The (11-20) surface of rhombohedral LaAlO3 (R-3c) (10.7 Å film) was studied in r2SCAN+D3(BJ)-ATM, where its electron affinity χ equals 2.2 eV.
Within PBE, the (1 1 0) face of thortveitite-type indium digermanate (#12) (5.3 Å film) is found to have an electron affinity χ of 5.9 eV.
Within HSE06, a sheet of HfSSe (P3m1) (4 layers) (remark: doubtful) is found to have an electron affinity χ of 4.8 eV.
A 2D sheet of PbSb₂Te₄ (#166) (2 layers) was studied in LDA, where its electron affinity χ equals 4.7 eV.
The (100) surface of rutile TiO2 (P42/mnm) (11.5 Å film) was studied in PBEsol, where its electron affinity χ equals 5.5 eV. Experiment gives TiO2 (rutile, P42/mnm) an electron affinity of 3.9 eV (approximate).
Within HSE06, the (1 1 0) face of zincblende carborundum (7.7 Å film, hydrogen-capped) is found to have an electron affinity χ of 2.7 eV.
Within PBE0@PBE, the (0 1 0) face of silicon(IV) oxide (#9) (13.2 Å film) is found to have an electron affinity χ of 4.0 eV. In the lab, SiO2 (amorphous) shows an electron affinity of 0.9 eV (298 K).
Within PBE, the (0 0 1) face of monoclinic hafnium(IV) oxide (#14) (10.6 Å film) is found to have an electron affinity χ of 2.9 eV. As measured, HfO2 (phase not stated) has an electron affinity of 2.5 eV.
Within PBE, the (0 1 0) face of ordered Ge₀.₇₅Si₀.₂₅ (#44) (13.1 Å film, hydrogen-capped) is found to have an electron affinity χ of 3.8 eV.
Within LDA, the (101̄0) face of AlInS₃ (#194) (13.5 Å film) is found to have an electron affinity χ of 5.0 eV.
Within r2SCAN+D3(BJ), a 2D sheet of ordered BiSbSe₀.₅Te₂.₅ (#6) (2 layers) (remark: doubtful) is found to have an electron affinity χ of 4.3 eV.
The (0 0 1) face of Na₃HF₂ (#12) (6.3 Å film) was studied in PBEsol, where its electron affinity χ equals 0.7 eV.
Within PBE+D3, the (1 1 0) face of chalcopyrite copper aluminium disulphide (#122) (3.8 Å film) is found to have an electron affinity χ of 3.3 eV.
Within HSE06+D3(BJ), the (0001) face of diindium trisulfide (#167) (8.8 Å film) is found to have an electron affinity χ of 4.8 eV.
Within PBEsol, the (10-10) surface of wurtzite InN (P63mc) (9.2 Å film) is found to have an electron affinity χ of 4.8 eV. Experiment gives InN (P63mc) an electron affinity of 5.8 eV.
Within rSCAN, a 2D sheet of ordered TiNCl₀.₅Br₀.₅ (#160) (2 layers) (remark: doubtful) is found to have an electron affinity χ of 5.4 eV.